{"compound": "hydroxylated α-cristobalite SiO2(101) with 4.9 single silanols per nm²", "system": "reaction O-Fe(C5H5)* + H2O → O-Fe(OH)* + CpH (co-reactant's ligand exchange; following O-H* + FeCp2 → O-Fe(C5H5)* + CpH; the grafted Fe is bonded to one O and one OH of the surface), 1.63 nm² cell", "method": "r²SCAN+rVV10", "remark": "this method missed its lab check on barriers", "activation barrier (from an intermediate) [eV]": 0.79, "transition-state energy (relative to the separated reactants) [eV]": -0.24, "reverse barrier (from an intermediate) [eV]": 0.98, "overall barrier (largest rise from any state to a later one, desorption included) [eV]": 1.79}